Simulation summary

Formula & Symmetry & Case & Method & Remark & Result \\
\hline
tetragonal SrCuGe (strontium copper germanide) & I4$_{1}$md & (100) facet, 8.6 Å film & HSE06 hybrid DFT & - & N(E) within ~0.2 eV of E$_{F}$ 0.404 states/eV per atom \\
tetragonal Hf$_{2}$TiNi intermetallic & P4/mmm & - & HSE06 hybrid DFT & doubtful: it includes the strain energy of another functional's geometry & E$_{form}$ -0.13 eV/atom \\